First-principles data

## clean m-HfO2(-111), Cl atom (in Cl2Hf; bonded to Hf, and to Hf of the surface) of the adsorbed product of the step HfCl3* → HfCl2* + Cl* (earlier: HfCl4 dissociates at its bond to Cl), coverage 0.76 per nm²
r2SCAN+rVV10 results
remark: the product may have lower forms
bond length Cl-Hf: 2.53 Å
bond length Cl-Hf (to the surface): 2.70 Å
height above the adsorbate-free surface's top heavy atom: 1.5 Å